Computed values

Co4Al2O9 (space group P-3c1), start: r²SCAN; GW (G0W0 from r2SCAN); computed band gap 2.20 eV
Na6Tb8O12(O2)3 (space group P21/c); r2SCAN0 (remark: 4f levels left out); computed band gap 6.05 eV